Simulation summary

beta-Ga2O3 [C2/m], complex of Ca at the Ga position and F at the O position, charge 0, on the O site with 3 Ga at 1.84 to 1.94 Å and the Ga site with 6 O at 1.94 to 2.07 Å, atom: Ca with 5 O at 2.15 to 2.31 Å and 1 F at 2.25 Å, part of the defect by DFT-r2SCAN -> Bader charge of Ca (ground state) 1.57 e